According to r²SCAN+rVV10, the reaction N-H* + Ru(PhEt)(Et-chd) → N-Ru(PhEt)(Et-chd·H)* (Ru(PhEt)(Et-chd) = (1-ethyl-1,4-cyclohexadiene)(ethylbenzene)ruthenium) on amorphous Si3N4 surface with 4.3 NH2 nm⁻² and 4.3 NH nm⁻² (1.16 nm² cell) (remark: this method missed its lab check on barriers; a lower path may exist; crowded by its periodic images; its edge-sharing tetrahedra may be unusually reactive; one patch of a glass that a learned potential made; the slab has a lower form) has an activation energy E_a referenced to the adsorbed state of 1.81 eV. At the r²SCAN+rVV10 level, acetic acid adsorbed on bare CoSi2(111), ending in a Si-Co-Si trilayer (coverage 0.91 per nm², intact) (remark: at best metastable, as a reacted form is lower in r2SCAN+rVV10) shows a deformation energy of the substrate of 0.06 eV, a ΔE_def of the adsorbate of 0.34 eV, an interaction energy (E_int) of the distorted fragments, adsorbate and surface of -1.44 eV and an adsorption energy contribution from nonlocal vdW correlation of -0.26 eV. At the rev-vdW-DF2 level, an adlayer of CO on Pt(111) (1.29 nm² cell) (remark: the surface itself rearranges; a forced packing, past saturation) shows a work function at a coverage of 15.5 per nm² of 5.86 eV and a q_Bader per adsorbate (average, 15.5 nm⁻²) of -0.09 e. According to HSE06-D3(BJ)//r²SCAN+rVV10, the reaction Ni* + TMEDA(g) → Ni(TMEDA)* (TMEDA = tetramethylethylenediamine) at the added Ni atom (originally bonded to 4 Cl) on NiCl2(10-14) with one added NiCl2 unit (1.44 nm² cell) (remark: not checked against measurements) has an energy change on ligand uptake of -2.35 eV.